Calculated properties

LaRhGe2 [Cmcm] by r2SCAN → unscreened Drude plasma frequency ħω_p 4.61 eV, lowest bare plasma energy over all polarisations 2.57 eV, percentage of solar radiation absorbed by an opaque slab 46 %, fraction of daylight transmitted by a 10-nm-thick film 33 %, absorptive part ε2 of the interband dielectric function averaged from 800 to 2500 nm 23
HfV(PO4)3 [R3c, rhombohedral] by r2SCAN → cohesive energy Ec including the spin-orbit interaction 5.88 eV per atom